formula & symmetry & theory & remark & ΔE$_f$ [eV atom⁻¹] \\
\hline
BaCuZnAl & R3m & GAM & - & 0.17 \\
GeZrTi2O8 & P422 & r²SCAN & - & -2.82 \\
IrCo3Ni & Imm2 & GGA-PBEsol & - & 0.04 \\
HfTi$_3$WC$_5$ & R3m & MS2 & doubtful: it includes the strain energy of another functional's geometry & -0.71 \\
Sc$_8$Ge$_4$TeSe$_3$ & R$\bar{3}$m & AM05 & doubtful: it includes the strain energy of another functional's geometry & -1.18 \\
Co$_2$RuSi$_2$ & R3m & HSE & doubtful: it includes the strain energy of another functional's geometry & -0.31 \\
MgCo2AsP & Cm & PET-OMat-S (machine-learned potential) & - & -0.43 \\
K$_2$TcF$_6$ & P$\bar{3}$m1 & r2SCAN-L & doubtful: it includes the strain energy of another functional's geometry & -2.55 \\